Simulation summary

When Sn4Ge2SeTe5 in P3m1 is calculated with HSE06, the calculated band-gap energy is 0.5 eV.